monoclinic yttrium scandium nitride (YScN₂) (space group C2/m, monoclinic) by PET-MAD-S 1.6 (machine-learned potential) → shear modulus (Hill average) 132.6 GPa, Young's modulus (Hill average) 312.3 GPa, Poisson's ratio (Hill average) 0.177, longitudinal speed of sound in a polycrystal 8.108 km/s, transverse speed of sound in a polycrystal 5.077 km/s, elastic Debye temperature 706.9 K
titanium tin platinum selenide (TiSnPt₂Se₈), substitutional vanadium on the Pt site (site 1 of 2) in a sheet, site fraction 1/6 by HSE06 → calculated widest gap near the Fermi level 1.073 eV, calculated gap between filled and empty levels 1.073 eV, net spin moment of the cell 1 μB, largest spin moment on one atom 1.237 μB
Ga2STe2 (space group Imm2), (100) surface, 10.3 Å film by r2SCAN → ionization energy 5.59 eV
zinc-blende MgSe (space group F-43m) by LDA → volume 25.9 Å³/atom